At the DFT (r2SCAN) level, Ti4Mo3Ni (space group Pmmm) shows a shear modulus of 42.0 GPa, a Young's modulus of 117 GPa, a Poisson ratio of 0.39, a density of 7.39 g/cm³, a hydrostatic bulk modulus of 177 GPa and a universal anisotropy index of 0.63.
At the DFT (r2SCAN) level, Rh3NiLa2Si4 (space group #115) shows a shear modulus of 25.5 GPa, a Young's modulus of 72.1 GPa, a Poisson ratio of 0.42, a density of 7.26 g/cm³, a hydrostatic bulk modulus of 143 GPa and a universal anisotropy index of 27.
According to DFT (r2SCAN), Pt4TiZr2Sb4 (space group #121) has a shear modulus of 52.9 GPa, a Young's modulus of 139 GPa, a Poisson ratio of 0.32, a density of 10 g/cm³, a hydrostatic bulk modulus of 127 GPa and a universal anisotropy index of 0.14.
According to DFT (r2SCAN), Ir3Ni5 (space group #65) has a shear modulus of 120 GPa, a Young's modulus of 312 GPa, a Poisson ratio of 0.30, a density of 15.1 g/cm³, a hydrostatic bulk modulus of 259 GPa and a universal anisotropy index of 0.80.
At the r2SCAN+rVV10 level, Yb2KCsP2 (space group #99) shows a shear modulus of 9.8 GPa, a Young's modulus of 26.0 GPa, a Poisson ratio of 0.33, a density of 5.04 g/cm³, a hydrostatic bulk modulus of 25.8 GPa and a universal anisotropy index of 3.6.
According to DFT (r2SCAN), RhSi3P3 (space group P21) has a shear modulus of 91.9 GPa, a Young's modulus of 224 GPa, a Poisson ratio of 0.22, a density of 4.00 g/cm³, a hydrostatic bulk modulus of 132 GPa and a universal anisotropy index of 0.31.
At the r2SCAN+rVV10 level, VAg3Se2S2 (space group #35) shows a shear modulus of 8.5 GPa, a Young's modulus of 22.9 GPa, a Poisson ratio of 0.35, a density of 4.60 g/cm³, a hydrostatic bulk modulus of 25.2 GPa and a universal anisotropy index of 2.3.
According to DFT (r2SCAN), Fe6MnP4 (space group #187) has a shear modulus of 75.3 GPa, a Young's modulus of 192 GPa, a Poisson ratio of 0.28, a density of 6.78 g/cm³, a hydrostatic bulk modulus of 140 GPa and a universal anisotropy index of 0.70.
At the DFT (r2SCAN) level, Pt2LaB (space group #180) shows a shear modulus of 35.0 GPa, a Young's modulus of 96.8 GPa, a Poisson ratio of 0.38, a density of 12.6 g/cm³, a hydrostatic bulk modulus of 135 GPa and a universal anisotropy index of 0.07.
According to r2SCAN+rVV10, CH3CoNa3O7P2 (space group P21/m) has a shear modulus of 23.9 GPa, a Young's modulus of 61.5 GPa, a Poisson ratio of 0.29, a density of 2.74 g/cm³, a hydrostatic bulk modulus of 44.9 GPa and a universal anisotropy index of 0.71.
According to r2SCAN+rVV10, C6H7BrO4 (space group #2) has a shear modulus of 7.4 GPa, a Young's modulus of 18.2 GPa, a Poisson ratio of 0.23, a density of 2.02 g/cm³, a hydrostatic bulk modulus of 11.2 GPa and a universal anisotropy index of 0.63.
According to DFT (r2SCAN), V3Cr3B8 (space group Pmm2) has a shear modulus of 241 GPa, a Young's modulus of 560 GPa, a Poisson ratio of 0.16, a density of 5.73 g/cm³, a hydrostatic bulk modulus of 272 GPa and a universal anisotropy index of 0.12.